Calculated properties

When the reaction Si-O + HF → Si-F + H-O of one molecule with one Si-O bond in amorphous SiO2 of low density (at one 1.62 Å bond picked as typical, with the attacked Si bonded to 4 O, and the leaving O to 2 Si at an angle of 129° to the bond) is calculated with r2SCAN on r2SCAN+rVV10 geometries (remark: not checked against measurements; the glass is a bond-switching model), the pre-reactive complex energy relative to the separated reactants (free molecule and empty glass) is -0.33 eV.